Within r²SCAN+rVV10, quasi-harmonic to first order, CsVN₂ (No. 227) is found to have a direction-averaged linear expansion coefficient αL(300 K) computed with the r2SCAN functional of 1.4 ppm/°C, a mean αL (r²SCAN, 300–1000 K) of 2.5 ppm/°C, a r2SCAN-calculated mean Grüneisen constant at 300 K of 0.28 and a thermal pressure coefficient αK_T at 300 K calculated with r²SCAN of 0.51 MPa/K.

Within r²SCAN, quasi-harmonic to first order, TbRhBi (No. 186) is found to have a direction-averaged linear expansion coefficient αL(300 K) computed with the r2SCAN functional of 13.4 ppm/°C, a mean αL (r²SCAN, 300–1000 K) of 13.8 ppm/°C, a r2SCAN-calculated mean Grüneisen constant at 300 K of 2.00 and a thermal pressure coefficient αK_T at 300 K calculated with r²SCAN of 3.58 MPa/K.

Within r²SCAN+D4, quasi-harmonic to first order, ordered Y₃BiSe₂.₅S₃.₅ (No. 6) is found to have a direction-averaged linear expansion coefficient αL(300 K) computed with the r2SCAN functional of 9.3 ppm/°C, a mean αL (r²SCAN, 300–1000 K) of 9.7 ppm/°C, a r2SCAN-calculated mean Grüneisen constant at 300 K of 0.75 and a thermal pressure coefficient αK_T at 300 K calculated with r²SCAN of 1.03 MPa/K.